Calculated properties

Q: What does r²SCAN give for a (112)-oriented surface of double perovskite Sr2YTaO6?
A: The surface energy is 1.26 J/m².

Q: What does r2SCAN+D4 give for a (100)-oriented surface of GeSeS in Pc, #7?
A: The surface energy is 0.11 J/m².

Task: estimate the r²SCAN result for a (010)-oriented surface of MgUHf22O24N16 in Pm, #6.
Answer: surface energy 1.29 J/m²

Task: estimate the r²SCAN result for a (001)-oriented surface of ZrAsP in Pmma, #51.
Answer: surface energy 0.74 J/m²

Task: estimate the r²SCAN result for the (001) surface of SrSc2O4 in Pnma.
Answer: surface energy 1.22 J/m²

Task: estimate the r2SCAN+rVV10 result for a (211)-oriented surface of K2ZnO2 in Ibam, #72.
Answer: surface energy 0.60 J/m²

Q: What does r2SCAN+U+rVV10 give for the (001) surface of KNiVS4 in P42/mnm (no spin)?
A: The surface energy is 0.28 J/m².

Task: estimate the r²SCAN result for a (10-10)-oriented surface of YAg3Si2O7 in P6_3/m, #176.
Answer: surface energy 1.00 J/m²